Computed values

At the rVV10 level, Ti3S4Te2 (space group C2/m) shows an a of 15.02 Å, a lattice parameter b of 3.507 Å, a c-axis lattice parameter of 8.567 Å, a calculated density of 4.118 g cm⁻³, a nearest-neighbor distance averaged over all atoms of 2.479 Å and a β angle of the conventional unit cell of 109.6 degrees. At the DFT (PBEsol) level, neutral V_Mo (next to 2 Mo and 6 Nb) in Nb5W2Mo5 (space group C2/m) (36 atoms per supercell) shows an electronic density of states near the Fermi level (within about 0.4 eV) of 0.689 states/eV per atom.